When a substitutional As impurity at the Ge site (AsGe) (site 1 of 2) in tetragonal AuGe$_5$Y$_8$ in I$\bar{4}$, No. 82 (1/10 substitution) is calculated with PBEsol, the substitution energy E$_{sub}$ is -1.16 eV.

We ran PBEsol on a substitutional Nb impurity at the Pt site (NbPt) in L12 AgPt$_3$ (1/24 substitution) and found that its density of electronic states g(E) within roughly 0.4 eV on either side of the Fermi level is 0.763 states/eV per atom.

We ran MACE-MPA-0 (machine-learned potential) on tetragonal InTeZr in I4/mmm, No. 139 and found that its formation energy from the elements is -0.54 eV atom⁻¹.

We ran HSE06 on a (100)-oriented film of AgPt$_2$Zn$_2$ (thickness: approx. 7 Å, indexing: ordered cell) and found that its computed bandgap is 0.00 eV.

We ran LDA on tetragonal AgAuPtZn in P4mm, No. 99 and found that its density of electronic states g(E) within roughly 0.4 eV on either side of the Fermi level is 0.286 states/eV per atom.

When the (010) surface of GaAlAsSb in Cm (13.3 Å film) is calculated with PBEsol, the density of electronic states g(E) within roughly 0.2 eV on either side of the Fermi level is 0.345 states/eV per atom.

We ran HSE06 on CdZn2STeSe in I212121 and found that its computed bandgap is 1.06 eV.

We ran MS1 on a (0001)-oriented film of dihafnium selenide (Hf$_2$Se) (t ≈ 12 Å, outermost Hf atoms replaced with Ti) and found that its density of electronic states g(E) within roughly 0.2 eV on either side of the Fermi level is 0.730 states/eV per atom, its spin polarization around the Fermi energy is 27.43 % and its max. atomic spin moment m$_s$ is 0.984 μB.

We ran LDA on monoclinic As$_2$P$_3$SbSc$_6$ in C2/m, No. 12 and found that its density of electronic states g(E) within roughly 0.4 eV on either side of the Fermi level is 0.184 states/eV per atom.

We ran HSE06 on tetragonal ordered Mg$_{0.8}$Zn$_{0.2}$Cu in P4/mmm, No. 123 (remark: doubtful: it includes the strain energy of another functional's geometry) and found that its formation energy from the elements is -0.10 eV atom⁻¹.

When the rhombohedral Mg$_2$S$_2$Te$_3$Zn$_3$ (11$\bar{2}$0) surface in R3m, No. 160 (4.2-Å-thick slab) is calculated with HSE06, the computed bandgap is 3.57 eV.

We ran r²SCAN on a neutral Ta-site vacancy (VTa) (next to 8 Ta) in tetragonal Ta$_3$W in P4/mmm, No. 123 (W-rich limit, 32-atom supercell) and found that its formation enthalpy is 2.79 eV.

When the tetragonal GeMo$_4$Si$_2$V (101) surface in I4/mcm, No. 140 (8.6-Å-thick slab) is calculated with r²SCAN, the work function is 4.31 eV.

We ran r²SCAN on a neutral Cr-site vacancy (VCr) in tetragonal Cr$_4$GaS$_8$Zn in I$\bar{4}$m2, No. 119 (periodic cell with 28 atoms) and found that its density of electronic states g(E) within roughly 0.4 eV on either side of the Fermi level is 0.111 states/eV per atom, its spin polarization around the Fermi energy is 90.70 %, its total magnetization of the cell is 19.99 μB and its max. atomic spin moment m$_s$ is 2.891 μB.

When Heusler AlPd$_2$Ti in Fm$\bar{3}$m, No. 225 is calculated with HSE06 (remark: doubtful: it includes the strain energy of another functional's geometry), the formation energy from the elements is -0.89 eV atom⁻¹.

When the (001) surface plane of cubic cobalt diselenide (CoSe$_2$) in Fd$\bar{3}$m, No. 227 (7.2-Å-thick slab) is calculated with v2-sregTM, the density of electronic states g(E) within roughly 0.2 eV on either side of the Fermi level is 0.807 states/eV per atom.

When monoclinic Mg$_8$S$_8$SeTeZn$_2$ in Cm, No. 8 is calculated with HLE17, the directional harmonic mean hole mass ⟨1/m$_h$*⟩⁻¹ is 0.480 m_0.

We ran revPBE0 on a substitutional Sb impurity at the N site (SbN) (site 2 of 2) in beta-trigermanium tetranitride in P6$_3$/m, No. 176 (1/16 substitution) and found that its computed max. energy gap near E$_F$ is 1.181 eV.

When the triclinic Co$_4$Ir$_3$ (001) surface in P$\bar{1}$, No. 2 (11.6-Å-thick slab) is calculated with HSE06 (remark: doubtful: the cells may be in different spin or electronic states, so their differences needn't come from the stated change), the spin polarization around the Fermi energy is -17.10 % and the max. atomic spin moment m$_s$ is 2.346 μB.

When a substitutional Sn impurity at the Ga site (SnGa) in monoclinic ordered Sc$_{0.75}$Ga$_{0.25}$N in C2/m, No. 12 (1/4 substitution) is calculated with r²SCAN, the lattice constant a is 10.41 Å, the b-axis length is 3.147 Å, the c-axis length is 5.474 Å, the ⟨d⟩ from the doped site to its 6 NNs is 2.219 Å and the change in average atomic volume is 1.272 %.

We ran r2SCAN+D3(BJ) on tetragonal SiTeV in P4/nmm, No. 129 and found that its density of electronic states g(E) within roughly 0.4 eV on either side of the Fermi level is 0.554 states/eV per atom.

When tetragonal MgRh$_5$Ta$_4$ in P4/mmm, No. 123 is calculated with PBEsol (remark: without LO-TO splitting), the ω$_{max}$(Γ) is 293 1/cm.

When a (010)-oriented film of AlIrLa (thickness ≈ 8 Å, indices referred to the ordered cell, In substituted for the outermost Al) is calculated with HSE06, the density of electronic states g(E) within roughly 0.2 eV on either side of the Fermi level is 0.579 states/eV per atom.

We ran SevenNet-0 (machine-learned potential) on Cs2Rb2Na8AsP3 in Fmm2 (remark: doubtful: it relaxed to a cell whose proportions differ from the given one's by over 8%) and found that its formation energy from the elements is -0.29 eV atom⁻¹.